Al2 In2 O1 S5 (C2) was studied in DFT (PBEsol), where its hole conductivity effective mass (directional harmonic mean) equals 1.063 m_e. Ge1 Mg1 O4 Zn2 (Cm) was studied in MACE-MPA-0 (machine-learned potential), where its average volume per atom equals 12.9 Å3/atom.